{"compound": "N overlayer of adatoms on Si-terminated CoSi2(111)", "system": "1.12 nm² cell", "method": "optB88-vdW//rev-vdW-DF2", "remark": "not checked against measurements; the surface itself rearranges; lies above a mixture of thinner and denser layers in rev-vdW-DF2; may be far too high, as forms that rebuild the surface were set aside", "mean energy of formation per adsorbate from N2(g) at 8.1 per nm² [eV]": -0.06, "mean energy of formation per adsorbate from N2(g) at 9.9 per nm² [eV]": -0.32}
{"compound": "atomic hydrogen overlayer on the ruthenium (10-11) surface", "system": "0.93 nm² cell", "method": "optB88-vdW//rev-vdW-DF2", "mean energy of formation per adsorbate from H2(g) at 1.1 per nm² [eV]": -0.61, "mean energy of formation per adsorbate from H2(g) at 4.3 per nm² [eV]": -0.60, "mean energy of formation per adsorbate from H2(g) at 7.6 per nm² [eV]": -0.56, "mean energy of formation per adsorbate from H2(g) at 9.7 per nm² [eV]": -0.54, "mean energy of formation per adsorbate from H2(g) at 11.9 per nm² [eV]": -0.53, "mean energy of formation per adsorbate from H2(g) at 15.1 per nm² [eV]": -0.50}
{"compound": "SiH adsorbed on Ir(211)", "system": "1.09 nm² cell", "method": "r2SCAN+rVV10//rev-vdW-DF2", "remark": "at best metastable in rev-vdW-DF2", "average formation energy per adsorbate with respect to SiH4 and H2 gases, 14.6 adsorbates/nm² [eV]": -1.53}
{"compound": "an adlayer of CHC on Mo(321)", "system": "1.11 nm² cell", "method": "RPBE//rev-vdW-DF2", "remark": "a forced packing, past saturation", "average formation energy per adsorbate with respect to CH4 and H2 gases, 11.7 adsorbates/nm² [eV]": 3.34}
{"compound": "adlayer of RhCp on Rh(211)", "system": "1.78 nm² cell", "method": "RPBE//rev-vdW-DF2", "remark": "not checked against measurements", "ΔE_f per adsorbate at 0.6 nm^-2 vs. Rh(s), CH4(g), H2(g), mean [eV]": 5.56, "ΔE_f per adsorbate at 1.1 nm^-2 vs. Rh(s), CH4(g), H2(g), mean [eV]": 5.55, "ΔE_f per adsorbate at 1.7 nm^-2 vs. Rh(s), CH4(g), H2(g), mean [eV]": 5.89, "ΔE_f per adsorbate at 2.2 nm^-2 vs. Rh(s), CH4(g), H2(g), mean [eV]": 5.86, "ΔE_f per adsorbate at 2.8 nm^-2 vs. Rh(s), CH4(g), H2(g), mean [eV]": 5.99, "ΔE_f per adsorbate at 3.4 nm^-2 vs. Rh(s), CH4(g), H2(g), mean [eV]": 6.19}
{"compound": "adlayer of dmap on Ni-terminated δ-Ni2Si(100) (axes b < a < c)", "system": "1.57 nm² cell, dmap: 1-dimethylamino-2-propoxide", "method": "r2SCAN+rVV10//rev-vdW-DF2", "remark": "not checked against measurements; a forced packing, past saturation", "average formation energy ΔE_form per adsorbed species at 3.8 adsorbates/nm², with gaseous CH4, H2O, NH3 and H2 as references [eV]": 4.39}
{"compound": "an adlayer of Cp on Si/Ti-terminated C54-TiSi2(131) (axes a < b < c)", "system": "1.11 nm² cell", "method": "optB88-vdW//rev-vdW-DF2", "remark": "not checked against measurements; a forced packing, past saturation", "average formation energy per adsorbate with respect to CH4 and H2 gases, 4.5 adsorbates/nm² [eV]": 5.29, "average formation energy per adsorbate with respect to CH4 and H2 gases, 5.4 adsorbates/nm² [eV]": 5.72}
{"compound": "an adlayer of MoCp on Mo/Si-terminated tetragonal MoSi2(110)", "system": "1.25 nm² cell", "method": "rev-vdW-DF2", "remark": "not checked against measurements; at best metastable in rev-vdW-DF2", "ΔE_f per adsorbate at 4.0 nm^-2 vs. Mo(s), CH4(g), H2(g), mean [eV]": 5.36}